Calculated properties

| Compound | Symmetry | System | Functional | Remark | Result |
|---|---|---|---|---|---|
| tantalum nitride | P-62m | vacancy-mediated Zn diffusion, substituting for Ta, as a complex with a vacant Ta site | r2SCAN | not checked against measurements; activation energies built on it missed their lab check | migration barrier (within the (001) plane) 3.86 eV; upper bound on the migration barrier (in all three dimensions) 4.86 eV; top of the highest hop in which the guest moves (above the lowest guest-vacancy pair) 3.86 eV |
| rhodium silicide | Pnma | vacancy-mediated Hf diffusion, Rh sublattice, paired with V_Rh, lattice parameters b < a < c | RPBE on r2SCAN geometries | not checked against measurements; an upper bound; activation energies built on it missed their lab check | migration barrier (along [010]) 2.61 eV; upper bound on the migration barrier (within the (001) plane) 2.84 eV; upper bound on the migration barrier (in all three dimensions) 3.43 eV; top of the highest hop in which the guest moves (above the lowest guest-vacancy pair) 1.70 eV |
| cubic yttrium oxide | Ia-3 | As(i) diffusion, path: the lowest for long-range travel, charge +3 | PBEsol | not checked against measurements | migration barrier 1.83 eV; migration volume (positive if pressure raises the barrier) 6.3 Å³; slope of the migration barrier with tensile biaxial strain in the (001) plane (minimum over orientations) -147 meV/%; slope of the migration barrier with tensile biaxial strain in the (001) plane (maximum over orientations) -8 meV/%; slope of the migration barrier with tensile strain under uniaxial stress along [110] (minimum over orientations) -102 meV/%; slope of the migration barrier with tensile strain under uniaxial stress along [110] (maximum over orientations) 49 meV/% |
| diffusion of the pair of substitutional C and a vacancy on Si sites in bulk tetragonal WSi2 | - | - | r2SCAN | this method missed its lab check | migration barrier 1.73 eV |
| diffusion of the pair of substitutional Ag and a vacancy on Al sites along the Σ5 (310)[001] symmetric tilt grain boundary in CsCl-type IrAl | - | - | r2SCAN | not checked against measurements | migration barrier (along [001]) 1.26 eV |
| aluminum arsenide | - | Sn(i) diffusion, path: the lowest for long-range travel, charge +2 | PBEsol | not checked against measurements | migration barrier 0.90 eV |
| Al3 Ru2 | I4/mmm | vacancy-mediated Fe diffusion, substituting for Al, as a complex with a vacant Al site | PBEsol on r2SCAN geometries | not checked against measurements; an upper bound; activation energies built on it missed their lab check | migration barrier (within the (001) plane) 0.85 eV; upper bound on the migration barrier (in all three dimensions) 3.03 eV; top of the highest hop in which the guest moves (above the lowest guest-vacancy pair) 0.67 eV |
| interstitial C diffusion along the (011) twin boundary in C54-type TiSi2 | - | cell setting with a < b < c | PBEsol | not checked against measurements | migration barrier (along [100]) 1.08 eV; migration barrier (along [01-1]) 1.05 eV; migration barrier in the easiest direction minus the bulk's 0.11 eV; migration barrier in the easiest direction minus the bulk's, plus the segregation energy -0.07 eV |
| adatom of silicon on the (11-20)-oriented surface of Fe2P-type Pd2Si terminated by palladium atoms | - | lowest-energy termination, no surface reconstruction | PBEsol | the same calculation in r2SCAN missed its lab check on pure metals' adatoms; a lower path may exist; no saddle was resolved above the path's highest minimum; the saddle point is unconfirmed; this ideal face wouldn't be stable in equilibrium; the crystal distorts easily, so it may depend on the cell | migration barrier (along [001]) 0.88 eV; activation energy of diffusion, formation plus migration (along [001], stoichiometric crystal at 300 °C) 1.43 eV; migration barrier counted from the lowest metastable state on its path (along [001]) 0.35 eV; migration barrier (across [001]) 1.18 eV; activation energy of diffusion, formation plus migration (across [001], stoichiometric crystal at 300 °C) 1.73 eV |
| hafnium nitride | Fm-3m | vacancy-mediated Sn diffusion, substituting for N, as a complex with a vacant N site | r2SCAN | not checked against measurements; activation energies built on it missed their lab check | migration barrier (in all three dimensions) 3.09 eV; top of the highest hop in which the guest moves (above the lowest guest-vacancy pair) 2.69 eV |
| trinickel silicide | Pm-3m | vacancy-mediated Cr diffusion, substituting for Ni, as a complex with a vacant Ni site | PBEsol on r2SCAN geometries | not checked against measurements; an upper bound; activation energies built on it missed their lab check | migration barrier (in all three dimensions) 1.03 eV; top of the highest hop in which the guest moves (above the lowest guest-vacancy pair) 0.80 eV |
| sinoite (disilicon dinitride oxide) | - | N-vacancy-assisted migration of N-site C, path: the lowest for long-range travel along one line, charge 0 | r2SCAN | not checked against measurements | migration barrier 5.26 eV |